First-principles data

compound & space group & theory & remark & ΔE$_{f}$ [eV atom⁻¹] & measured \\
\hline
Pd$_{4}$Sb$_{2}$Y & P4$_{2}$/mnm & PBEsol & - & -0.7 & - \\
InPd$_{2}$Ti & P6$_{3}$/mmc & PBEsol & - & -0.5 & - \\
ordered In$_{0.4}$Ga$_{0.6}$As$_{0.6}$Sb$_{0.4}$ & Cm & r2SCAN+D3(BJ)-ATM & - & -0.3 & - \\
Ag$_{6}$Pt$_{2}$Ta & Immm & PBEsol & - & 0.1 & - \\
RbLiO & Pnma & MACE-MPA-0 (machine-learned potential) & - & -1.5 & - \\
C$_{2}$GaMn$_{4}$Zn & P-6m2 & HSE06 & doubtful: it includes the strain energy of another functional's geometry & 0.2 & - \\
Au$_{3}$La$_{2}$Pd$_{2}$ & C2/m & PET-OMAD-S (machine-learned potential) & - & -0.8 & - \\
Cs3Rb2I5 & C2/m & PBEsol & - & -1.7 & - \\
ordered Mg$_{0.5}$Hg$_{0.5}$Se & Pmn2$_{1}$ & r2SCAN & - & -0.8 & - \\
TiCo2Pt & P4/mmm & LAK & doubtful: it includes the strain energy of another functional's geometry & -0.3 & - \\
AlAu$_{2}$ & Pnma & PET-OMat-S (machine-learned potential) & - & -0.3 & AlAu2 (γ): formation enthalpy = -104.7 kJ/mol \\
Mg$_{3}$S$_{2}$Te & Cm & HSE06 & - & -1.3 & - \\
EuAgSeF & P4/nmm & PBEsol & - & -2.0 & - \\
AgAuSr & P-6m2 & MACE-MPA-0 (machine-learned potential) & - & -0.5 & - \\
tetragonal CaO$_{3}$Ti perovskite & - & mBEEF & - & -3.4 & CaO3Ti (Pnma): formation enthalpy = -1660.6 kJ/mol, or -3.4422 eV/atom (298 K) \\
SrLaNSe & Pca21 & PET-OMat-S (machine-learned potential) & - & -1.6 & - \\
AlLa$_{4}$SSbSe & P-1 & vdW-DF2 & doubtful: it includes the strain energy of another functional's geometry & -1.4 & - \\
AsMnMo & F-43m & PBEsol & - & -0.2 & - \\
GaInN$_{4}$SnZn & Pm & WC & doubtful: it includes the strain energy of another functional's geometry & -0.1 & - \\
Sb$_{2}$SeTe$_{2}$ & C2/m & PET-OMAD-S+D3(BJ) (machine-learned potential) & - & -0.1 & - \\
Ba2AuSb & P4/mmm & HSE06 & - & -0.9 & - \\
PtSSc$_{6}$Se & P-6 & MS0 & - & -1.0 & - \\
Ag$_{2}$Se$_{4}$W & I-42m & r2SCAN & doubtful: it includes the strain energy of another functional's geometry & -0.3 & - \\
BiGa$_{2}$In$_{6}$ & C2/m & OFR2 & doubtful: it includes the strain energy of another functional's geometry & 0.1 & - \\